First-principles data

crystal, space group, case, method, remark, result
reaction Mo((CH3)3CN)2(N(CH3)2)2* → Mo(CH3C(CH2)(CH3)N)((CH3)3CN)(N(CH3)2)2* + H* on Mo(110) precovered with 3.4 C2H5 per nm², -, 1.75 nm² surface supercell, RPBE//rev-vdW-DF2, "the layer rearranges into a higher form than its reference, and a lower one may exist", "transition-state energy referenced to the vapour-phase reactant 3.93 eV; transition-state energy relative to that on the clean surface, both referenced to the gas phase 3.41 eV"
bare Ru(0001), -, "reaction Ta(NMe2)5 → C10H29N5Ta* + H* (by C-H scission; Ta(NMe2)5 = pentakis(dimethylamido)tantalum) at a full inhibitor layer of acetylacetone (enol) (bound by Hacac → C5H7O2* + ½ H2; 2.5 per nm²), 1.57 nm² cell", r2SCAN+rVV10, "not checked against measurements; a product has no bond to the surface, and might desorb", reaction energy from the separated reactants to the adsorbed products -0.07 eV
HNEtMe adsorbed on bare monoclinic HfO2(-111), -, "coverage 0.76 per nm², intact", RPBE-D3//r2SCAN+rVV10, -, ΔE_ads (negative means binding) -1.48 eV
gaseous Fe(CO)2, -, name: dicarbonyliron, ωB97M-V//ωB97X-D3(BJ), not checked against measurements; the double hybrid and the other functionals disagree; spin-contaminated, vertical electron affinity EA_v 0.74 eV
amorphous phase of In-Ga-Zn-O with 3:1:1 cation stoichiometry, -, "O atom (of a hydroxyl; neighbours Ga at 1.85 Å (which has 4 O), In at 2.10 Å (5 O); H at 0.997 Å; 1.0 Å from the defect) at interstitial H (charge -1; as a hydroxyl; nearest metals Ga at 2.5 Å, In at 2.7 Å, In at 3.0 Å, In at 3.0 Å and In at 3.3 Å)", r2SCAN, "not checked against measurements; a learned potential made the glass; it may ionize in a larger cell; metals trap two of the electrons, and in HSE06 such forms are almost never as stable as charge +1; includes a lasting rearrangement of the glass; without the cell's charged background, about 0.2 eV higher per unit of positive charge; with the core hole its sign may differ", "O 1s binding energy shift in the initial-state approximation, relative to the O mean in the pristine film 0.84 eV; initial-state O 1s core-level binding energy shift relative to the same atom in the defect-free structure 0.26 eV"
rhombohedral IGZO (ZnInGaO4), R3m, "H_O defect, ordered cell, site: O (nearest neighbors 1 Ga, 3 Zn), charge state: +1, defect conc.: 1e20 cm^-3, carrier scattering excluded, directional avg.", r2SCAN + T-matrix and Boltzmann transport, "this method missed its lab check on dopants that give free carriers; the defect's scattering is probably a little low; the real, disordered material conducts heat much less well", lattice contribution to thermal conductivity at room temperature including boundary scattering with Lb = 20 nm 4.94 W m⁻¹ K⁻¹; lattice contribution to thermal conductivity at room temperature including boundary scattering with Lb = 100 nm 8.22 W m⁻¹ K⁻¹; lattice contribution to thermal conductivity at room temperature including boundary scattering with Lb = 1000 nm 13.9 W m⁻¹ K⁻¹
the gas-phase dissociative electron attachment e⁻ + MgCl(NH2) → Mg(NH2)⁻ + Cl, -, -, r2SCAN-D4//ωB97X-D3(BJ), not checked against measurements, thermodynamic energy threshold E_thr at 0 K 3.87 eV
gaseous SnMe3Et⁺, -, "doublet, cation of: ethyltrimethyltin", ωB97X-D3(BJ), -, ZPE 4.673 eV
otherwise H-covered Si(110), -, "band of the Si-H stretch of SiH bonded to three Si (one mode per cell) at the reacting site after the step SiH2Cl2(g) → SiHCl2* + H* (at two bonded surface atoms (bare Ge and bare Ge)), 1.3 nm² cell", PBEsol, "not checked against measurements; the product may have lower forms; rough, from few k-points", "infrared band strength per cell, summed over the two in-plane axes 3.0 km/mol"
gaseous NiH2⁺, -, "doublet, rearranged, cation of: nickel dihydride", ωB97X-D3(BJ), -, shortest nickel–hydrogen distance 1.798 Å; θ(H–Ni–H) 25 °
a-GaZnO (Ga:Zn = 1:5), -, "Zn atom (neighbours O at 1.90, 2.01, 2.02 and 2.13 Å; nearest metal Zn at 2.85 Å; 3.02 Å from the defect) at an O vacancy (charge +1; the missing O was bonded to 2 Ga and 1 Zn; nearest metals Ga at 1.6 Å, Zn at 2.0 Å, Ga at 2.9 Å, Zn at 3.0 Å and Ga at 3.4 Å)", LAK on r2SCAN geometries, a learned potential made the glass; this form is never the stable one in HSE06, integrated s spin density within the atom's PAW sphere -0.002 electrons; l = 1 projected spin population in the atom's PAW augmentation sphere -0.002 electrons; nd↑ − nd↓ in the atom's PAW sphere 0.003 electrons
rutile germanium oxide, -, "Ti_Ge defect, lowest formation energy configuration for each q", DD-r2SCAN, the supercell may bias an open shell's anisotropy; not checked against measurements, "min eig(Pij), elastic dipole tensor, q = -1, EF − E_VBM = 0 (positive for expansion) 5.8 eV; intermediate principal component of the defect elastic dipole in charge state -1, Fermi energy at the valence-band maximum, positive for a defect that expands the host 13.6 eV; largest principal value of the elastic dipole tensor in charge state -1 with the Fermi level at the VBM (positive for lattice expansion) 15.7 eV"